## TaPdTe5 [Cmcm], two-dimensional crystal, 2 layers
HSE06+D3(BJ) results
WF: 4.8 eV

## RuPt2Ni2Al5 [P4mm], (110) surface, 8.5 Å film
r2SCAN meta-GGA results
WF: 4.8 eV